Computed values

ScAl in Pm-3m, unsupported (111) film with a thickness of 0.68 nm, made, 7-layer slab, Al-terminated on both sides
functional: DFT (r2SCAN)
DOS at E_F: 0.496 states/(eV atom)